First-principles data

crystal; symmetry; case; theory; remark; result
HfO2; Pca21; Sc on Hf's site next to Sr on Hf's site, in its lowest form at each charge; DFT (r2SCAN); not checked against measurements; "lowest diagonal component of the elastic dipole tensor in its principal axes, for charge state -1 and a Fermi level at the valence band edge (positive if it swells the crystal) 13.9 eV; elastic dipole P_mid (intermediate eigenvalue, positive for outward expansion of the crystal), charge -1, EF = VBM 19.5 eV; highest principal component of the elastic dipole tensor, P_max (charge state -1, Fermi level at the valence band maximum, positive for expansion of the host) 24.6 eV"
CH3CH2I* → CH3CHI* + H* on Ru(0001) with 0.6 p-cymene molecules per nm² preadsorbed; -; 1.59 nm² cell, cymene: p-cymene; optB88-vdW//rev-vdW-DF2; "the same calculation in rev-vdW-DF2 missed its lab check on clean surfaces' barriers; only an estimate, as no saddle converged; further bonds break past the saddle; the top lies below the separated reactants or products"; "activation energy (Ea) relative to the adsorbed reactant state 0.51 eV; reverse barrier referenced to the products adsorbed separately -1.06 eV"
diffusion of the Cu self-interstitial along the Σ5 (310)[001] symmetric tilt grain boundary in θ-CuAl2; -; -; RPBE; not checked against measurements; "migration activation energy Ea,m parallel to [001] 1.00 eV; migration activation energy Ea,m parallel to [1-30] 1.51 eV; excess migration barrier over bulk for the easiest direction 0.40 eV; migration barrier in the easiest direction minus the bulk's, plus the segregation energy -0.52 eV"
zinc-blende ZnS; -; P in an interstitial position; DD-RSH-CAM; -; "dNN(P–S) at q = +3 2.12 angstrom; dNN(P–S) at q = +1 2.14 angstrom; dNN(P–S) at q = 0 2.03 angstrom; dNN(P–S) at q = -1 2.08 angstrom"
W_5 cluster on graphene; -; unreacted with the surface; rev-vdW-DF2; "the same calculation in r2SCAN+rVV10 missed its lab check; the flat form isn't level"; energy change on going from the flat-lying to the heaped or upright form -2.70 eV
adsorbed Pd 2-mer on clean rutile-type TiO2(110); -; most stable structure located, not reacted with the substrate; HSE06+D3(BJ)//r2SCAN+rVV10; "the same calculation in r2SCAN+rVV10 missed its lab check; depends on the slab's thickness"; "energy released per atom when isolated adatoms aggregate into the cluster (positive if exothermic) 0.23 eV; adatom detachment energy (one atom, final state an isolated adatom) 0.45 eV; binding energy per atom relative to free atoms (positive = bound) 1.84 eV"
MgSiO3 glass; -; reaction Mg-O + H2 → Mg-H + H-O of one molecule with one Mg-O bond, single representative site, r(Mg–O) = 2.03 Å, 5 O on the attacked Mg, 1 Si + 2 Mg on the leaving O, angles to the bond 121°/124°; PBE0-D3(BJ) on r2SCAN+rVV10 geometries; "not checked against measurements; a learned potential made the glass; the search is unsure in glasses with a metal"; pre-reaction complex (PRC) formation energy from the free gas molecule and the empty glass host 0.28 eV
GeSe2 glass; -; reaction Se-Se + HCl → Se-Cl + H-Se of one molecule with one Se-Se bond, at one 2.44 Å bond picked as typical, with the attacked Se bonded to 1 Ge and 1 Se, and the leaving Se to 1 Ge and 1 Se at an angle of 93° to the bond; PBE0-D3(BJ) on r2SCAN+rVV10 geometries; a learned potential made the glass; "calculated E_LUMO − E_HOMO at Γ for the starting cell without the molecule 2.39 eV; calculated Eg (supercell, Γ, pre-reaction complex) 2.38 eV; calculated Eg (supercell, Γ, product state) 2.37 eV"